[r2SCAN] trigonal AlSnO3 (#162): EFG Vzz (Al) = 0.32 ×10²¹ V/m², asymmetry parameter of the electric field gradient at Al = 0.00, absolute value of the nuclear quadrupole coupling constant of aluminum = 1.15 MHz, highest nuclear quadrupole resonance frequency of aluminum = 0.344 MHz, EFG Vzz (Sn) = -8.82 ×10²¹ V/m², asymmetry parameter of the electric field gradient at Sn = 0.00